Calculated properties

We ran MACE-MPA-0 (machine-learned potential) on VTeSe (space group P3m1) (remark: doubtful: it includes the strain energy of another functional's geometry) and found that its E_form is -0.49 eV/atom. We ran r²SCAN on gallium-site aluminum (Al_Ga) (next to 4 Sb) in Ga₂In₂AsSb₃ (space group P1) (substitution level 1/8) and found that its cell length a is 4.400 Å, its b is 7.638 Å, its c is 7.652 Å, its ⟨d_NN⟩ (dopant site, 4-fold coordination) is 2.663 Å and its per-atom volume change ΔV/V_0 is 0.001 %.